Computed values

Crystal; Space group; Functional; Remark; Theoretical E_g [eV]
C10H18Cl2N2O4Zn; C2/c; HSE; -; 6.7
PtLi5O5; C2/m, #12; HSE; -; 0.0
RuLa2CaO6; P21/c, #14; HSE; -; 2.0
Cu2ZnSnTe2Se2; Fmm2; HSE; -; 0.3
Zn15V; P-6m2, #187; r²SCAN; -; 0.0
SnZnEu; Pnma, #62; HSE; -; 0.0
PaRb2CsO4; C2/m, #12; HSE; -; 4.2
TcBr4; Pbca, #61; HSE; -; 2.2
TlCoCl4; P-1; HSE; -; 1.8
VTa2Se2S4; R3m, #160; HSE; -; 0.0
Mo4U2K6O21; P-1, #2; HSE; -; 4.2
NaSmP4O12; P21/c; HSE; 4f levels left out; 7.7
HgK3F6; P21/c, #14; HSE; -; 1.5
CuYOS; Pmmn, #59; HSE; -; 2.5
Ba4P2O; I4mm, #107; HSE; -; 1.3
Pu2NiBaN4; Cmcm, #63; r²SCAN; -; 0.0
Ga2SrGe2; Pnma, #62; HSE; -; 0.0
IrLaCa2Ba; P4/mmm, #123; r²SCAN; -; 0.0
LaBaLiS3; Pnma, #62; HSE; -; 2.7
pyrochlore Ni2Hg2OF6; -; HSE; -; 2.1
ordered Cs0.6Rb0.4Br; C2/m, #12; HSE; -; 5.5
In7Co2La3; Cmmm, #65; r²SCAN; -; 0.0
Ce3LaCs4S8; R-3m, #166; HSE; -; 2.9
SrCaLa2Ni; P4/mmm; r²SCAN; -; 0.0